Calculated properties

LAK on r2SCAN geometries predicts that an In atom (bonded to 5 O; to 6 O without the defect; 3.43 Å from the defect) at an O vacancy holding one H (charge -1; as H on metal; the missing O was bonded to 1 In, 1 Ga and 2 Zn; nearest metals Ga at 1.7 Å, Zn at 1.9 Å, In at 2.1 Å, Zn at 2.2 Å and Zn at 3.4 Å) in amorphous InGaZnO4 (cooled at 270 K/ps) (remark: such values missed their lab check, which had only other elements; a learned potential made the glass; metals trap two of the electrons, and in HSE06 such forms are almost never as stable as charge +1) has a quadrupole coupling C_Q of ¹¹⁵In of -256 MHz. r2SCAN on HSE06 geometries gives Li_Al-Y_Al in wurtzite AlN (charge -1, spin 1/2, about Cs symmetry, nucleus: Li with 4 N at 1.95 to 2.18 Å, part of the defect, 2.18 Å from the atom with the most spin) an isotropic ⁷Li hyperfine coupling a of -5.60 MHz, an axial ⁷Li hyperfine coupling b (A∥ = a + 2b) of 2.13 MHz, a quadrupole coupling eQVzz/h of ⁷Li of -0.31 MHz and a net spin on the atom (in its Voronoi cell) of 0.011 electrons. collision-limit rate theory on PW6B95-D3(BJ)//ωB97X-D3(BJ) gives the gas-phase abstraction SiH(N(CH3)2)3 + Br → SiH(N(CH2)(CH3))(N(CH3)2)2 + HBr (remark: no saddle was found, and the real rate may be far lower) a log10 of an upper bound on the rate constant in cm³ molecule⁻¹ s⁻¹ (100 °C, high-pressure limit) of -9.7, a log10 of an upper bound on the rate constant in cm³ molecule⁻¹ s⁻¹ (200 °C, high-pressure limit) of -9.6, a log10 of an upper bound on the rate constant in cm³ molecule⁻¹ s⁻¹ (300 °C, high-pressure limit) of -9.5 and a log10 of an upper bound on the rate constant in cm³ molecule⁻¹ s⁻¹ (400 °C, high-pressure limit) of -9.4. ωB97X-D3(BJ) gives the protonolysis reaction HfI4 + CH3C(O)OH → Hf(CH3C(O)O)I3 + HI in the gas phase an activation entropy at 298 K and 1 bar (from separated reactants, singlet path) of -166.2 J/(mol K) and a zero-point contribution to the activation enthalpy (from separated reactants, singlet path) of -14.4 kJ/mol. r2SCAN meta-GGA predicts that In_Hf-Mg_Hf in monoclinic HfO2 (q = -1) (remark: such values missed their lab check) has an initial-state O 1s binding-energy shift from the perfect crystal (one atom 3.0 Å from the defect's centre, the higher in value of 2 sorts there) of 2.18 eV, an initial-state O 1s binding-energy shift from the perfect crystal (one atom 3.1 Å from the defect's centre, the 3rd highest in value of 3 sorts there) of -0.62 eV, an initial-state O 1s binding-energy shift from the perfect crystal (one atom 3.1 Å from the defect's centre, the 2nd highest in value of 3 sorts there) of -0.46 eV, an initial-state O 1s binding-energy shift from the perfect crystal (one atom 3.1 Å from the defect's centre, the highest in value of 3 sorts there) of 0.02 eV, an initial-state O 1s binding-energy shift from the perfect crystal (one atom 3.8 Å from the defect's centre) of -0.20 eV and an initial-state O 1s binding-energy shift from the perfect crystal (one atom 3.9 Å from the defect's centre) of -0.45 eV. harmonic transition-state theory on rev-vdW-DF2 predicts that the surface step Mo(cyclo[CCHCHCHCHCH])* → Mo* + cyclo[CCHCHCHCHCH]* on C-precovered Mo(321) (7.2 C nm⁻²) (slab cell with a surface area of 1.11 nm²) (remark: this method missed its lab check on clean surfaces' barriers; the surface itself rearranges; the layer rearranges into a higher form than its reference, and a lower one may exist; the barrier may be far too high, as the path may not begin at the reactant's lowest pose) has a log10 of the forward rate constant in s⁻¹ (200 °C) of -6.1, a log10 of the forward rate constant in s⁻¹ (300 °C) of -2.6 and a log10 of the forward rate constant in s⁻¹ (400 °C) of -0.2. rev-vdW-DF2 gives the reaction Al(N(CH3)2)3* → Al(N(CH3)2)2* + N(CH3)2* on Al/Ni-terminated NiAl(110) precovered with 1.2 iPr-amd per nm² (1.64 nm² cell, iPr-amd: N,N'-diisopropylacetamidinate) (remark: this method missed its lab check on clean surfaces' barriers; any barrier to entering the layer is left out) an energy of the transition state relative to the gas-phase reactant of -0.83 eV. harmonic transition-state theory on RPBE//rev-vdW-DF2 predicts that Si3H8* → SiH3SiHSiH3* + H*, Ni/Si-terminated NiSi(111), 0.6 iPr-dad nm⁻² precoverage (1.54 nm² cell, iPr-dad: 1,4-diisopropyl-1,4-diazabutadiene) (remark: an adsorbed state may be short-lived; getting through the layer probably has a higher barrier; no saddle, as the path falls straight to the products; the reactant is unbound in this method, so this means little) has a log10 of the forward rate constant in s⁻¹ (200 °C) of 10.8, a log10 of the forward rate constant in s⁻¹ (300 °C) of 11.0 and a log10 of the forward rate constant in s⁻¹ (400 °C) of 11.1. RPBE ΔSCF on r2SCAN+rVV10 geometries predicts that a C atom (bonded to O and 2 C, and to Cu of the surface; C-O 1.44 Å, C-C 1.47 to 1.51 Å, C-surface Cu 2.00 Å) of intact adsorbed hexafluoroacetylacetone (enol) on clean Cu(100) surface (surface coverage 0.99 nm⁻²) (remark: not checked against measurements) has a core-level C 1s binding-energy shift (relative to C bonded to O and 2 C in gaseous Hhfac, 1.31, 1.36 and 1.52 Å from its heavy neighbours, after adding the adsorbate-free surface's work function) of -4.21 eV. HSE06 hybrid DFT gives an N dangling bond plus added H (two Si back-bonds) near the Si3N4/Al0.25Ga0.75N polar-face interfaces (3.4 Å into amorphous Si3N4 from interface 2 (N face, (000-1), of Al0.25Ga0.75N)) (remark: one site in one model; a lower structure may be missing; the defect moves or rebonds away from this site; not checked against measurements) a binding energy (positive if bound) relative to interstitial H 5.7 Å into the amorphous Si3N4 (Fermi level at the CBM of Al0.25Ga0.75N) of -0.34 eV. B3LYP-D4/C-PCM predicts that the wet-chemical oxidation by H2O2 with added F⁻ of the Si-C bond of Si(OH)F2-CH2SiH3, a molecular cluster representing SiC or SiCO, in water (stepwise oxidation by 1 molar preassociated etchant with 3 added explicit waters) (remark: this method missed its lab check) has a Gibbs energy rise at 25 °C (between the two points that set ωB97M-V's barrier) of 115.9 kJ/mol. r2SCAN meta-GGA predicts that an F interstitial at the coincidence-lattice interface between tetragonal-phase MoSi2(110) and Ru(0001) (1 solute per 1.24 nm², 7:19 surface unit cell match, twist angle 4.2°, Ru strain 1.6% and 1.3%) (remark: this method missed its lab check; an idealized interface, with no sites tried inside the Ru; the conductor would break within itself first) has a Rice-Wang change in the work of separation per solute atom (negative if embrittling) (solute on the Ru fracture surface) of -3.33 eV and a change in the work of separation per area (solute on the Ru fracture surface) of -0.43 J/m². ωB97M-V//ωB97X-D3(BJ) gives gaseous SbMe2(NHtBu) (name: (tert-butylamido)dimethylantimony) (remark: not checked against measurements; the ion is at best metastable) an adiabatic electron affinity of -0.69 eV and an anion vertical detachment energy of 0.87 eV. G0W0@ωB97X-D3(BJ)//ωB97X-D3(BJ) gives gaseous SiF2(NHtBu) (name: (tert-butylamido)difluorosilicon) (remark: not checked against measurements) a binding energy of occupied level 7 (counted from the highest, with levels of like energy grouped) of 13.5 eV, a binding energy of occupied level 8 (counted from the highest, with levels of like energy grouped) of 13.9 eV, a binding energy of occupied level 9 (counted from the highest, with levels of like energy grouped) of 14.3 eV, a binding energy of occupied level 10 (counted from the highest, with levels of like energy grouped) of 15.0 eV, a binding energy of occupied level 11 (counted from the highest, with levels of like energy grouped) of 15.1 eV and a binding energy of occupied level 12 (counted from the highest, with levels of like energy grouped) of 15.2 eV. CCSD(T)//ωB97X-D3(BJ) predicts that the gas-phase dissociative ionization e⁻ + HfF(NMe2) → HfF + NMe2⁺ (rearranged) + 2 e⁻ (remark: not checked against measurements) has a thermochemical threshold energy at 0 K of 9.73 eV. PBE0-D3(BJ)/SMD//B3LYP-D4 gives the aqueous oxidation of the Si-C bond of Si(OH)F2-CH3 (a cluster model of a low-k organosilicate) by HO2⁻ (3 further explicit waters, etchant at 1 mol/L, multistep oxidation) (remark: this method missed its lab check) a Gibbs energy of the reactant complex relative to the separated reactants (25 °C) of -21.8 kJ/mol, a Gibbs energy of the first transition state relative to the separated reactants (Si-O forms, 25 °C) of 24.2 kJ/mol, a Gibbs energy of the intermediate relative to the separated reactants (adduct, 25 °C) of -4.6 kJ/mol, a Gibbs energy of the second transition state relative to the separated reactants (C-O forms, Si-C breaks and O-O breaks, 25 °C) of 79.1 kJ/mol and a Gibbs energy of the product complex relative to the separated reactants (25 °C) of -351.5 kJ/mol. HSE06 hybrid DFT predicts that interstitial H near the Al2O3–InAs(001) interface (In-terminated InAs) (0.9 Å into the amorphous Al2O3 from interface 2, the lower cation-terminated (001) face of InAs against Al2O3, bonded to 1 O at charge +1, bonded to 1 Al at charge -1) (remark: one site in one model; shallow levels aren't counted; includes a wider rearrangement of the stack) has a stable charge across the gap of InAs of 1 e. r2SCAN ΔSCF on r2SCAN+rVV10 geometries gives a surface Pt atom (bonded to 9 Pt, and to O of the adsorbate; 0.1 Å above the adsorbate-free surface's top heavy atom; one of 3 alike) beside intact adsorbed RuO4 on clean Pt(111) surface (surface coverage 0.94 nm⁻²) (remark: its lab check passed, but had no case like this) a core-level Pt 4f7/2 binding energy (from the Fermi level, calibrated to one measured line) of 71.36 eV, a core-level Pt 4f7/2 binding-energy shift (relative to the substrate's own line) of 0.30 eV, an initial-state part of the Pt 4f7/2 shift (relative to the substrate's own line) of 0.20 eV and a final-state (screening) part of the Pt 4f7/2 shift (relative to the substrate's own line) of 0.10 eV. transition-state theory on RPBE with r2SCAN+rVV10's prefactor gives a single Sb adatom on Re(0001) (remark: the same calculation in r2SCAN+rVV10 missed its lab check on barriers) a rate per path of hopping in the easiest direction (25 °C) of 1.4e+10 s⁻¹ and a rate per path of hopping in the easiest direction (100 °C) of 3.5e+10 s⁻¹. RPBE//r2SCAN+rVV10 gives the reaction Y-O-H* + TiCl4 → Y-O-TiCl3* + HCl (next cycle's ligand exchange; following O-H* + YCp3 → O-Y(C5H5)2* + CpH and then O-Y(C5H5)2* + H2O → O-Y(C5H5)(OH)* + CpH and then O-Y(C5H5)(OH)* + H2O → O-Y(OH)2* + CpH; the grafted Y is bonded to three O and one OH of the surface) on α-cristobalite SiO2(101) with a single-silanol density of 4.9 nm⁻² (A_cell = 1.63 nm²) (remark: r2SCAN+rVV10 missed its lab check on barriers; a surface group had already gained or lost an atom, unlike in the equation; the starting fragment isn't quite the equation's) an activation barrier (from the adsorbed state) of 0.54 eV, a transition-state energy (relative to the separated reactants) of -0.26 eV, a reverse barrier (from the adsorbed products) of 0.27 eV and an overall barrier (largest rise from any state to a later one, desorption included) of 0.54 eV. r2SCAN meta-GGA gives Ga_i in MoC in P-6m2, hexagonal (remark: not checked against measurements) a solution energy (against bulk Ga) of 6.99 eV. HSE06-D3(BJ)//r2SCAN+rVV10 predicts that the etch step (*Si)Si(OH)3 + H2O(g) + NH3(g) → *SiH + NH3(g) + Si(OH)4(g) (H2O breaking the last Si-Si back bond, with NH3 as the proton's relay; once the site has reacted with 2 H2O) on Si(110):H (1 H per top Si) (A_cell = 1.25 nm²) (remark: its k-points omit Γ, so the gap may be too wide) has a calculated gap of the thin slab with its surface states (before the step) of 2.50 eV, a highest occupied level of the slab (before the step, relative to vacuum) of -5.47 eV and a lowest unoccupied level of the slab (before the step, relative to vacuum) of -2.96 eV. optB88-vdW//rev-vdW-DF2 predicts that the reaction CH3CH2I* → CH3CHI* + H* on Rh(111) precovered with 3.0 PF3 per nm² (1.01 nm² cell) (remark: the same calculation in rev-vdW-DF2 missed its lab check on clean surfaces' barriers; the barrier may be too high, as the path starts above the reactants' lowest state; any barrier to entering the layer is left out; only an estimate, as no saddle converged; a reactant or product has no intact minimum; further bonds break past the saddle) has an energy of the transition state relative to the gas-phase reactant of -0.54 eV. harmonic transition-state theory on optB88-vdW//rev-vdW-DF2 predicts that the step CH3CH2OH* + Cl* → CH3CH2O* + HCl* on Ru(0001) with a preadsorbed Cl coverage of 5.9 nm⁻² (slab cell with a surface area of 1.02 nm²) (remark: the same calculation in rev-vdW-DF2 missed its lab check on clean surfaces' barriers) has a log10 of the forward rate constant in s⁻¹ (200 °C, per site at unit coverages) of -5.8, a log10 of the forward rate constant in s⁻¹ (300 °C, per site at unit coverages) of -2.7, a log10 of the forward rate constant in s⁻¹ (400 °C, per site at unit coverages) of -0.5 and a log10 of the backward rate constant in s⁻¹ (300 °C, per site at unit coverages) of 5.7.